Computed values

Within HSE06 on r2SCAN geometries, an O atom (bonded to 2 Ga and 1 Zn; to 1 In, 2 Ga and 1 Zn without the defect; 2.67 Å from the defect) at an O vacancy (charge +2; the missing O was bonded to 2 Ga and 1 Zn; nearest metals Ga at 2.3 Å, Zn at 2.6 Å, Ga at 3.0 Å, Ga at 3.4 Å and Zn at 3.4 Å) in non-crystalline InGaZnO4 (remark: such values missed their lab check; a learned potential made the glass) is found to have a quadrupole coupling C_Q of ¹⁷O of 5.30 MHz. An O atom (bonded to 2 In and 1 Ga; to 3 In and 1 Ga without the defect; 2.61 Å from the defect) at an O vacancy holding one H (charge -1; as H on metal; the missing O was bonded to 3 In and 1 Ga; nearest metals Ga at 1.6 Å, In at 2.2 Å, In at 2.4 Å, In at 2.5 Å and Ga at 3.4 Å) in a-InGaZnO (In:Ga:Zn = 2:1:2) was studied in LAK on r2SCAN geometries (remark: such values missed their lab check; a learned potential made the glass; it may ionize in a larger cell; metals trap two of the electrons, and in HSE06 such forms are almost never as stable as charge +1; includes a lasting rearrangement of the glass; the sign means little, as η is near 1), where its quadrupole coupling C_Q of ¹⁷O equals -4.86 MHz. Within LAK on r2SCAN geometries, an O atom (bonded to 3 Ga; to 4 Ga without the defect; 3.02 Å from the defect) at an O vacancy (charge +2; the missing O was bonded to 3 Ga; nearest metals Ga at 2.3 Å, Ga at 2.3 Å, Ga at 2.6 Å, Ga at 2.8 Å and Ga at 3.5 Å) in Ga-Zn-O in the amorphous phase (Ga:Zn at. ratio 5:1) (remark: such values missed their lab check; a learned potential made the glass) is found to have a quadrupole coupling C_Q of ¹⁷O of 3.22 MHz. Within HSE06 on r2SCAN geometries, an O atom (bonded to 2 In and 1 Zn; 3.64 Å from the defect) at interstitial H (charge -1; as H on metal; nearest metals In at 1.8 Å, Zn at 1.9 Å, Ga at 2.7 Å, In at 2.9 Å and In at 3.3 Å) in a-InGaZnO (In:Ga:Zn = 3:1:1) (remark: such values missed their lab check; a learned potential made the glass; usually not the lowest form at this charge) is found to have a quadrupole coupling C_Q of ¹⁷O of 4.88 MHz. An O atom (of a hydroxyl; neighbours Ga at 1.93 Å (which has 5 O), In at 2.33 Å (4 O); H at 0.975 Å; 0.98 Å from the defect) at interstitial H (charge -1; as a hydroxyl; nearest metals Ga at 2.5 Å, Ga at 2.6 Å, Zn at 2.6 Å, In at 2.8 Å and Ga at 2.8 Å) in a-InGaZnO (In:Ga:Zn = 1:2:1) was studied in LAK on r2SCAN geometries (remark: such values missed their lab check; a learned potential made the glass; it may ionize in a larger cell; metals trap two of the electrons, and in HSE06 such forms are almost never as stable as charge +1), where its quadrupole coupling C_Q of ¹⁷O equals -6.29 MHz and its field-gradient asymmetry η equals 0.47. Within HSE06 on r2SCAN geometries, an O atom (bonded to 1 Ga and 3 Zn; 3.37 Å from the defect) at an O vacancy (charge 0; the missing O was bonded to 3 In; nearest metals In at 1.5 Å, In at 2.1 Å, In at 2.5 Å, Zn at 2.8 Å and Zn at 3.3 Å) in a-InGaZnO (In:Ga:Zn = 4:2:3) (remark: such values missed their lab check; a learned potential made the glass) is found to have a quadrupole coupling C_Q of ¹⁷O of -4.06 MHz. An O atom (bonded to 1 In, 1 Ga and 1 Zn at 1.85 to 2.03 Å) in a-InGaZnO (In:Ga:Zn = 2:1:1) (pristine structure from quench run 1) was studied in HSE06 on r2SCAN geometries (remark: such values missed their lab check; a learned potential made the glass), where its quadrupole coupling C_Q of ¹⁷O equals 5.67 MHz. Within LAK on r2SCAN geometries, an O atom (bonded to 2 In and 1 Ga; 2.89 Å from the defect) at an O vacancy holding one H (charge +1; as H on metal; the missing O was bonded to 2 In and 1 Ga; nearest metals Ga at 1.7 Å, In at 2.1 Å, In at 2.8 Å, Ga at 3.1 Å and Ga at 3.2 Å) in In-Ga-O in the amorphous phase (In:Ga at. ratio 1:1) (remark: such values missed their lab check; a learned potential made the glass) is found to have a quadrupole coupling C_Q of ¹⁷O of 4.91 MHz. Within r²SCAN, an O atom (bonded to 4 In at 2.09 to 2.54 Å) in a-InGaZnO (In:Ga:Zn = 3:1:2) (pristine structure from quench run 7) (remark: such values missed their lab check; a learned potential made the glass; the sign means little, as η is near 1) is found to have a quadrupole coupling C_Q of ¹⁷O of -2.86 MHz and a field-gradient asymmetry η of 0.95. An O atom (bonded to 2 In and 2 Zn; 3.39 Å from the defect) at an O vacancy holding one H (charge -1; as H on metal; the missing O was bonded to 1 In and 3 Zn; nearest metals Zn at 1.5 Å, Zn at 1.8 Å, In at 2.0 Å, Zn at 2.5 Å and Zn at 3.1 Å) in In-Zn-O in the amorphous phase (In:Zn at. ratio 1:3) was studied in HSE06 on r2SCAN geometries (remark: such values missed their lab check; a learned potential made the glass; it may ionize in a larger cell; metals trap two of the electrons, and in HSE06 such forms are almost never as stable as charge +1; the sign means little, as η is near 1), where its quadrupole coupling C_Q of ¹⁷O equals 2.04 MHz. An O atom (bonded to 4 In; 3.55 Å from the defect) at interstitial H (charge +1; as a hydroxyl; nearest metals In at 2.5 Å, In at 2.6 Å, In at 2.9 Å, In at 3.2 Å and Zn at 3.2 Å) in In-Zn-O in the amorphous phase (In:Zn at. ratio 1:1) was studied in LAK on r2SCAN geometries (remark: such values missed their lab check; a learned potential made the glass; includes a lasting rearrangement of the glass; the sign means little, as η is near 1), where its quadrupole coupling C_Q of ¹⁷O equals 2.50 MHz. Within HSE06 on r2SCAN geometries, an O atom (bonded to 3 Ga; 3.03 Å from the defect) at an O vacancy (charge 0; the missing O was bonded to 1 In and 2 Ga; nearest metals Ga at 1.6 Å, Ga at 1.7 Å, In at 2.2 Å, In at 3.3 Å and Ga at 3.5 Å) in amorphous In-Ga oxide (In:Ga = 1:2) (remark: such values missed their lab check; a learned potential made the glass) is found to have a quadrupole coupling C_Q of ¹⁷O of 6.12 MHz. An O atom (bonded to 1 In, 2 Ga and 1 Zn; to 2 In and 1 Ga without the defect; 2.12 Å from the defect) at an O vacancy holding one H (charge -1; as H on metal; the missing O was bonded to 2 Ga and 1 Zn; nearest metals Zn at 1.9 Å, Ga at 2.0 Å, Ga at 2.7 Å, Ga at 3.2 Å and In at 3.4 Å) in a-InGaZnO (In:Ga:Zn = 1:3:2) was studied in LAK on r2SCAN geometries (remark: such values missed their lab check; a learned potential made the glass; metals trap two of the electrons, and in HSE06 such forms are almost never as stable as charge +1; the sign means little, as η is near 1), where its quadrupole coupling C_Q of ¹⁷O equals 2.60 MHz. An O atom (bonded to 2 In and 1 Ga; 2.76 Å from the defect) at an O vacancy (charge 0; the missing O was bonded to 2 In and 1 Ga; nearest metals In at 1.5 Å, In at 1.8 Å, Ga at 1.9 Å, Ga at 3.5 Å and In at 3.6 Å) in In-Ga-O in the amorphous phase (In:Ga at. ratio 2:1) was studied in HSE06 on r2SCAN geometries (remark: such values missed their lab check; a learned potential made the glass), where its quadrupole coupling C_Q of ¹⁷O equals 4.20 MHz. An O atom (bonded to 2 In and 2 Zn; 3.77 Å from the defect) at interstitial H (charge -1; as H on metal; nearest metals Zn at 1.7 Å, In at 2.0 Å, In at 3.0 Å, Zn at 3.1 Å and In at 3.5 Å) in a-InGaZnO (In:Ga:Zn = 5:1:3) was studied in HSE06 on r2SCAN geometries (remark: such values missed their lab check; a learned potential made the glass; usually not the lowest form at this charge), where its quadrupole coupling C_Q of ¹⁷O equals 2.15 MHz.